Simulation summary

Calculations on cubic Mg3SbN (space group Pm-3m) with r2SCAN+rVV10 yield a crystallographic density Dx of 4.26 g/cm^3 and an atomisation energy per atom of 3.39 eV/atom.
Calculations on tetragonal Al2Zn2Sr (space group I4/mmm) with DFT-r2SCAN yield a crystallographic density Dx of 4.45 g/cm^3, an energy above the convex hull of competing phases of -33 meV atom⁻¹, an atomisation energy per atom of 2.71 eV/atom and a DOS at EF of 0.34 per eV per atom.
Calculations on orthorhombic FeRe2B2 (space group Immm) (non-spin-polarized) with DFT-r2SCAN yield a crystallographic density Dx of 15.21 g/cm^3, an atomisation energy per atom of 6.60 eV/atom and a DOS at EF of 0.68 per eV per atom.
With r2SCAN+rVV10, we obtain for La2MnVO6 (space group C2/m) a crystallographic density Dx of 6.55 g/cm^3, an energy above the convex hull of competing phases of 32 meV atom⁻¹ and an atomisation energy per atom of 6.58 eV/atom.